When the ordered In₀.₈Al₀.₂As(100) surface in I4̄m2, No. 119 (t_film = 8.5 Å) is calculated with PBEsol, the surface energy γ is 0.6 J m-2.